{"compound": "tetragonal PtPd₂Nb", "space_group": "P4/mmm", "method": "revTPSS", "DOS within ~0.2 eV of E_F [states/eV per atom]": 1.471, "Fermi-surface average of v_F [10⁵ m/s]": 2.326}